Simulation summary

polar orthorhombic (Pca21) ZrO2 with Mg on 3.12% of the cation sites and compensating vacancies on 1.56% of the O sites (stress-free, one quasi-random Zr31MgO63 cell, uniform polarization reversal with oxygen crossing the cation planes, through Pbcm) was studied in r2SCAN meta-GGA (remark: the same calculation in r2SCAN+rVV10 missed its lab check; real films switch at far lower fields), where its intrinsic E_c from the steepest slope of the path (forward) equals 14.3 MV/cm and its backward intrinsic coercive field (maximum-slope estimate from the switching path) equals 14.4 MV/cm.

wurtzite AlN with 25% B on the cation sublattice (no applied stress, one quasirandom Al36B12N48 supercell, single-domain homogeneous reversal by way of the h-BN-type structure) was studied in DFT-LDA (remark: the same calculation in r2SCAN+rVV10 missed its lab check; real films switch at far lower fields), where its intrinsic E_c from the steepest slope of the path (forward) equals 30.0 MV/cm and its backward intrinsic coercive field (maximum-slope estimate from the switching path) equals 32.9 MV/cm.